Computed values

At the GGA-PBEsol level, AgCu2Sn intermetallic (space group I-4m2) (in the unit cell of AgCu2Al) shows a density of states within about 0.2 eV of the Fermi energy of 0.238 states/eV per atom, a Fermi-surface average of vF of 10.51 10⁵ m/s, a ħω_p (directional average) of 7.937 eV, an ωp (basal plane) of 7.973 eV, a Drude plasma frequency for light polarized along c of 7.864 eV and a product of resistivity and electron mean free path, averaged over directions of 9.576 10⁻¹⁶ Ω m².
According to HSE, LaFeF6 (space group Fm-3m) (+0.8% biaxial strain in the (110) plane) has a calculated band gap of 5.19 eV.
At the r²SCAN level, IrIn6 intermetallic (space group P4/mmm) ((110)-plane biaxial strain: -1.5%) shows a length of lattice vector a of 4.606 Å, a lattice constant c of 7.876 Å, a ρ of 8.763 g/cm³, an average distance from each atom to its closest neighbor of 2.888 Å, a shortest center-to-vertex distance in the Ir coordination polyhedron of 2.765 Å and a distance from Ir to its farthest first-shell neighbor of 2.765 Å.
At the HSE12 level, SrMgGa3 intermetallic (space group I-4m2) shows a density of states within about 0.2 eV of the Fermi energy of 0.207 states/eV per atom, a VRH shear modulus G of 40.93 GPa, an aggregate Young's modulus Y (VRH) of 96.58 GPa, a C11 of 90.95 GPa, a C12 of 30.96 GPa and a C13 of 24.55 GPa.